{"formula": "lithium–oxygen complex in a film of Ga20In16N36 of thickness 400 nm and dopant density 1×10¹⁷ cm⁻³", "xc": "drift-diffusion with HSE06 capture coefficients and PBE+U band edges corrected to HSE06", "open-circuit voltage Voc [V]": 1.25}